| Formula | Space group | System | Theory | G0W0 hole effective mass along the lightest direction [mₑ] | mh* (G0W0, heaviest direction) [mₑ] | Assured DOS mass md* for holes from G₀W₀ [mₑ] | p-type Fermi surface complexity factor Nv*K* from G0W0 | Assured hole complexity factor (G0W0) |
|---|---|---|---|---|---|---|---|---|
| ordered GaTe0.5Se0.5 | P6_3mc, no. 186 | start: r²SCAN, carriers: holes | G₀W₀@r2SCAN | 0.11 | 0.77 | 0.38 | 1.7 | 1.7 |